- TMS-silylated amorphous SiO2 with 2.1 O-SiMe3 and 2.1 OH per nm², C atom (in C11H20O2; bonded to 3 H and C; one of 6 alike) of reacted 2,2,6,6-tetramethyl-3,5-heptanedione (enol) (turned into C12H23O2 (with CH3 from the slab, on Si)), 0.69 nm⁻² coverage: r²SCAN+rVV10 (remark: one small patch, and a learned potential made the glass; the surface is metastable, as it has a lower form; other products may be lower) bond length C-H 1.09 Å, bond length C-C 1.54 Å, height above the adsorbate-free surface's top heavy atom 4.3 Å
- a-In-Si-O (In:Si = 5:1) containing an H_i defect, sample size 18 (sites that can act as electron traps), Fermi level at EC: HSE06 (remark: a learned potential made the glass; not checked against measurements) share of sites whose stable charge is +1 100 %
- B interstitial at the (111) twin boundary of MnP-type NiSi, 2.63 solute atoms/nm²: PBEsol + Landauer transport (remark: the same calculation in r2SCAN missed its lab check on pure metals' clean boundaries; may not be converged) specific resistance added to the clean boundary's 0.12 fΩ m², specific resistance 1.59 fΩ m², mean electron reflection probability 49.6 %, Landauer conductance per area 0.3129 ×10¹⁵ S/m²
- ferroelectric Pca2_1 ZrO2(001) film sandwiched between Mo(110) electrodes under short-circuit conditions, 8 cation planes thick, bcc Mo strained to fit the film, abrupt single-domain model, polarization counted from cubic fluorite, with 1 O removed for each outermost cation at its top interface, polarized away from the top interface: PBEsol with a finer k-mesh on r²SCAN+rVV10 geometries (remark: not checked against measurements; an energy is sensitive to the k-mesh; includes any change in the interface's reconstruction) energy change from the stoichiometric interface (relative to O2 at 0 K, uncorrected) 4.33 eV per O removed
- bare (100) face of W, one impact of a neutral 25 eV He atom, at normal incidence, lateral offsets 0.90 Å from W at the top and 1.31 Å from W 1.5 Å down from the top, surface at 0 K, at F_max on the projectile: PBEsol on r²SCAN geometries (remark: not checked against measurements; one trajectory, not a mean) potential energy (relative to the slab at rest and the projectile far away) 19.29 eV
- bixbyite Y2O3 exposing an adsorbate-free (111) plane, O atom (in C5HF6O2; bonded to C, and to Y of the surface) of reacted hexafluoroacetylacetone (enol) (split into C5HF6O2 (on Y) and H (on O)), 0.52 nm⁻² coverage: r²SCAN ΔSCF on r²SCAN+rVV10 geometries (remark: not checked against measurements; other products may be lower) initial-state part of the O 1s shift (relative to O bonded to C in gaseous Hhfac) -0.10 eV
- amorphous In2O3, In atom (bonded to 5 O at 2.05 to 2.21 Å), defect-free, quenched sample 5: r2SCAN (remark: such values missed their lab check, which had only other elements; a learned potential made the glass; the sign means little, as η is near 1) quadrupole coupling C_Q of ¹¹⁵In 295 MHz, field-gradient asymmetry η 0.92
- an extra V atom in amorphous W39Si23N38, relaxed from the largest voids, mean over sites: PBEsol on r²SCAN geometries (remark: not checked against measurements; a learned potential made the glass; the glass settled further at some sites) solution energy (against bulk V) -0.78 eV